Compound, Symmetry, System, Theory, DOS within ~0.4 eV of EF [states/eV per atom]
rhombohedral Ti3Mo3Cu7, R3m, -, LDA, 1.014
cubic Co3NiSi8, Pm-3m, at 8 gigapascals, AM05, 0.278